Calculated properties

At the HSE06 level, Rh on the Ti site in rutile titanium dioxide [P4_2/mnm, No. 136] (charge +1, spin 1, about Cs symmetry, nucleus: Ti with 6 O at 1.82 to 2.16 Å, 3.66 Å from the atom with the most spin, mean of 2 alike) (remark: hardly checked against measurements for such a metal) shows an A_iso(⁴⁷Ti) of 0.45 MHz and a dipolar hyperfine constant T for ⁴⁷Ti (A∥ = a_iso + 2T) of -0.31 MHz.
According to DD-PBE0 on HSE06 geometries, a La–F defect pair (La_Hf–F_O) in monoclinic hafnia (charge +1, spin 1/2, on the O site with 3 Hf at a mean 2.08 Å, about C1 symmetry, nucleus: Hf with 7 O at 2.01 to 2.32 Å, 2.11 Å from the atom with the most spin) has an atomic spin population (Voronoi partitioning) of -0.013 electrons.
At the HSE06 on r2SCAN geometries level, a Zn atom (bonded to 4 O; 2.76 Å from the defect) at an O vacancy (charge +2; the missing O was bonded to 1 Ga and 3 Zn; nearest metals Zn at 2.0 Å, Zn at 2.5 Å, Zn at 2.8 Å, Zn at 2.8 Å and Ga at 3.0 Å) in amorphous multicomponent oxide with In, Ga and Zn cations in a mole ratio of 1:3:6 (remark: such values missed their lab check; a learned potential made the glass; includes a lasting rearrangement of the glass) shows a ⁶⁷Zn quadrupolar coupling constant C_Q of 25.1 MHz.
At the HSE06 level, a Li–Ga defect pair (Li_Mg–Ga_Mg) in magnesium oxide (MgO) (charge +1, spin 1/2, about Cs symmetry, nucleus: O with 5 Mg at 2.14 to 2.22 Å and 1 Li at 2.31 Å, with the most spin) (remark: HSE06, which gave the structure, may spread the hole too far) shows a local p-channel spin population (PAW-sphere projection) of 0.551 electrons.
According to GGA-PBEsol, substitutional Ti on Si sites at the (101) twin boundary of MnP-type NiSi (one solute atom per 1.01 nm²) (remark: not checked against measurements; the fracture surfaces are metastable) has a Rice-Wang change in work of separation per solute atom, solute left in its as-cleaved position (negative if embrittling) of 0.34 eV.
At the ωB97X-D3(BJ) level, the TS of the protolysis MoBr4(g) + (CH3)2NNH2(g) → Mo(CH3N(CH3)NH)Br3(g) + HBr(g) (triplet path) shows a length of the developing hydrogen–bromine bond of 1.49 Å and a Mayer bond order of the developing hydrogen–bromine bond of 0.82.
At the HSE06 level, Mg on the Si site in GeSi3 [P-4m2, No. 115] (an ordered alloy, on the 2g site with 2 Si + 2 Ge neighbours at a mean 2.38 Å) (remark: a further charge may be stable; this method missed its lab check) shows a highest thermodynamically stable charge state of 0.00 e.
At the CCSD(T)//ωB97X-D3(BJ) level, the gas-phase ion-pair formation e⁻ + TiF3(NMe2) → TiF3⁻ + NMe2⁺ (rearranged) + e⁻ (remark: not checked against measurements; some of this molecule's thresholds have a large triples correction; spin-contaminated) shows a thermochemical onset at 0 K of 8.14 eV.
According to r2SCAN with HSE06 band edges, interstitial Ar in Al8SbAs7 [F-43m] (an ordered alloy, with the pure elements as reservoirs) (remark: a lower state may be missing; not checked against measurements) has an E_form (EF at midgap) of 4.20 eV and a q minimizing the formation energy E_f(q) at EF = Eg/2 above the VBM of 0.00 e.
At the r²SCAN level, an O vacancy in the near-interface region of the SiO2/4H-SiC stack with polar interfaces, model 3 (0.8 Å into the amorphous SiO2 from interface 1, the Si face, (0001), of 4H-SiC against SiO2) (remark: one site in one model; one charge is only metastable; the carrier is trapped on other atoms nearby; the same calculation in HSE06 missed its lab check) shows a (0/-1) charge transition level above the VBM of 4H-SiC of 2.99 eV.
According to HSE06-D3(BJ)//r2SCAN+rVV10, the etch step (*Si)2SiCl2 + HCl(g) → (*Si)SiCl3 + *SiH (HCl breaking the Si-Si back bond; once the site has reacted with 1 Cl2) on chlorine-passivated Si0.5Ge0.5(100)-2×1 surface with a single Cl bonded to every dimer atom (at the Si that starts bonded to Cl at 2.04, Cl at 2.06, Si at 2.33 and Si at 2.33 Å, whose 2.33 Å bond breaks, 1.22 nm² cell) (remark: includes the strain of a crowded layer; its k-points omit Γ, so the gap may be too wide; one random arrangement of the alloy) has a calculated thin-slab bandgap (before the etch step, surface states included) of 1.84 eV, an E_HOMO − E_vac of the slab before reaction of -6.57 eV, an E_LUMO − E_vac of the slab before reaction of -4.73 eV, a calculated gap between the highest occupied and lowest unoccupied levels of the thin slab at the TS, including surface states of 1.44 eV and a calculated band gap of the thin slab with adsorbed products, including surface states of 2.05 eV.
According to r²SCAN, AlSb (F-43m) at 6.25% Be occupancy of the Al site (1.1×10²¹ Be atoms per cm³) (periodic array of neutral dopants, at the undoped r2SCAN+rVV10 lattice, no spin-orbit coupling) (remark: not checked against measurements) has a calculated undoped band-gap energy Eg0 of 1.469 eV.
According to rev-vdW-DF2, the Te_S + V_S pair on opposite faces of a free-standing 2H-WS2 monolayer (remark: not checked against measurements) has a formation energy of the neutral defect relative to solid Te and α-S of 4.39 eV.
At the rev-vdW-DF2 level, Al(N(CH3)2)3 adsorbed on Al-terminated θ-CuAl2(001) precovered with 8.2 Cl per nm² (1.83 nm² cell) (remark: the surface itself rearranges) shows an adsorption-induced work function shift Δφ of -0.54 eV and a highest unscaled harmonic adsorbate frequency ω_max of 3023 cm-1.
At the ωB97X-D3(BJ) level, the transition state of the gas-phase ligand exchange WO2Cl2 + SiF4 → WO2ClF + SiClF3 (singlet path) shows a breaking W–Cl bond length of 2.42 Å, a Mayer bond index of the breaking W···Cl bond of 0.63, a breaking Si–F bond length of 1.75 Å, a Mayer bond index of the breaking Si···F bond of 0.73, a length of the developing tungsten–fluorine bond of 2.19 Å and a Mayer bond order of the developing tungsten–fluorine bond of 0.29.
At the binary-encounter-Bethe (BEB) theory on Hartree-Fock orbitals with an ωB97M-V threshold level, gaseous SePh2 (name: diphenylselenium) (remark: not checked against measurements) shows a total ionization cross section at an incident electron energy of 8 eV of 0.0769 Å², a total ionization cross section at an incident electron energy of 10 eV of 0.966 Å², a total ionization cross section at an incident electron energy of 12 eV of 2.76 Å², a total ionization cross section at an incident electron energy of 15 eV of 5.88 Å², a total ionization cross section at an incident electron energy of 20 eV of 11.7 Å² and a total ionization cross section at an incident electron energy of 30 eV of 20.4 Å².
At the r2SCAN on HSE06 geometries level, Ag on the Si site in zinc-blende silicon carbide (3C polytype, charge -1, spin 1, about C3v symmetry, nucleus: C with 3 Si at 1.81 Å and 1 Ag at 2.12 Å, 3.52 Å from the atom with the most spin) (remark: in a test radical the isotropic part was over 25% off the all-electron value) shows an isotropic ¹³C hyperfine coupling constant of -1.17 MHz and a ¹³C anisotropic hyperfine parameter b (A∥ = a + 2b) of -0.86 MHz.
At the r2SCAN+rVV10 level, one F atom on free-standing graphene with a 21.8° tilt boundary of pentagons and heptagons (remark: r2SCAN+rVV10 missed the one such barrier measured; bonds of the sheet break open; the atom probably desorbs more easily than it passes) shows an activation energy for crossing the sheet from the site where it lands of 5.18 eV.
According to r2SCAN ΔSCF on r2SCAN+rVV10 geometries, a C atom (in a molecule with no bond to the surface; bonded to 3 H and C; one of 3 alike) of intact adsorbed NEt3 on bare Cu(111) surface (coverage 1.14 per nm²) (remark: not checked against measurements) has an initial-state part of the C 1s shift (relative to C bonded to 3 H and C in gaseous NEt3, after adding the adsorbate-free surface's work function) of 1.27 eV.
At the transition-state theory with Eckart tunneling on ωB97M-V//ωB97X-D3(BJ) level, the gas-phase protolysis Cu(iPr-amd) + (CH3)2NNH2 → Cu(CH3N(CH3)NH) + HiPr-amd (HiPr-amd: N,N'-diisopropylacetamidine, iPr-amd: N,N'-diisopropylacetamidinate) (remark: this method missed its lab check on rates; in ωB97M-V at 300 °C it's limited by the products' separation, so only an upper bound; overstated, as the saddle lies below the reactants) shows a log10 of the high-pressure-limit rate constant (cm³ molecule⁻¹ s⁻¹) at 100 °C of -16.2, a log10 of the high-pressure-limit rate constant (cm³ molecule⁻¹ s⁻¹) at 200 °C of -14.6, a log10 of the high-pressure-limit rate constant (cm³ molecule⁻¹ s⁻¹) at 300 °C of -13.6 and a log10 of the high-pressure-limit rate constant (cm³ molecule⁻¹ s⁻¹) at 400 °C of -12.8.
At the HSE06-D3(BJ)//r2SCAN+rVV10 with a ωB97M-V cluster correction level, the etch step (*N)2(*NH)SiF + HF(g) → (*N)2SiF2···*NH2 (HF adding across the Si-N back bond (to *NH); biaxially strained by -2%) on NH2/NH-terminated β-Si3N4(0001) (6.0 NH2/nm², 6.0 NH/nm²) (1.44 nm² cell) (remark: r2SCAN+rVV10 missed its lab check on barriers; a lower path may exist) shows a barrier height ΔE‡ above the adsorbed pre-reaction complex of 1.57 eV.
At the LAK on r2SCAN geometries level, a Ga atom (bonded to 4 O; 3.13 Å from the defect) at interstitial H (charge -1; as H on metal; nearest metals Ga at 1.7 Å, Zn at 1.9 Å, Zn at 2.6 Å, Ga at 3.1 Å and Ga at 3.3 Å) in amorphous In-Ga-Zn oxide (In:Ga:Zn = 1:4:1) (remark: such values missed their lab check; a learned potential made the glass; usually not the lowest form at this charge) shows a ⁷¹Ga QCC (C_Q) of -15.0 MHz.
According to PBEsol on r2SCAN+rVV10 geometries, a free-standing (010) film of 6 cation layers cut from polar orthorhombic (Pca21) ZrO2 (polar axis c, 2×1 cell, bare, doped with 2 Y for Zr and 1 O vacancy per 54 Å² cell, dopants in the second cation layer) (remark: not checked against measurements; the doped film is only metastable) has a dissolution energy of bixbyite Y2O3 with displaced host cations forming monoclinic ZrO2 of -0.014 eV per Y and a ΔE_vac(doped) − ΔE_vac(undoped) with ΔE_vac taken as dopant-side face minus far face of 0.28 eV.
According to G0W0@ωB97X-D3(BJ)//ωB97X-D3(BJ), gaseous Mo(CO)6 (name: hexacarbonylmolybdenum) (remark: not checked against measurements) has an electron binding energy of occupied level 7, numbered downward from the highest with degenerate levels taken together of 18.9 eV, an electron binding energy of occupied level 8, numbered downward from the highest with degenerate levels taken together of 19.4 eV and an electron binding energy of occupied level 9, numbered downward from the highest with degenerate levels taken together of 34.9 eV.